Simulation summary

[HSE06 hybrid DFT] NiRb4O4 [C2/m, No. 12]: net spin moment = 0.22 μB per atom
[r2SCAN meta-GGA] Cu2MgBaP2 [P-3m1, No. 164], -3% biaxial strain in the (10-10) plane: density of states within about 0.2 eV of the Fermi energy = 0.070 states/eV per atom, elastic strain energy = 15.77 meV/atom, average in-plane stress (tensile positive) = -4.432 GPa
[DFT (PBEsol)] Cu2Co8In5Ga [I4/mmm]: mean atomic volume = 13.3 A^3/atom
[r2SCAN meta-GGA] Ni8CuRhAl10 [I4/mmm], +1.5% biaxial strain in the (001) plane: a-axis lattice constant = 4.123 Å, c-axis length = 28.55 Å, mass per unit volume = 6.199 g cm⁻³, average nearest-neighbor distance = 2.494 Å, min. Ni–1NN distance = 2.482 Å, longest Ni–neighbour distance in the first coordination sphere = 2.502 Å
[SCAN] Ge7Si5 [Pm]: mean atomic volume = 21.6 A^3/atom
[v2-sregTM] Rb2UBr6 [Fm-3m], +4.5% biaxial strain in the (001) plane: net spin moment = 0.22 μB per atom
[non-SCC DFTB (tight binding)] α-cristobalite SiO2 [P41212, No. 92], +3% shear strain between [001] and [110]: elastic strain energy = 2.694 meV/atom, τ_shear = 2.131 GPa
[r²SCAN-L] Sr2MnReO6 [Fm-3m] (remark: doubtful): density of states within about 0.2 eV of the Fermi energy = 0.369 states/eV per atom, spin polarisation in the vicinity of the Fermi level = -16.10 %, maximum site-projected spin moment = 2.978 μ_B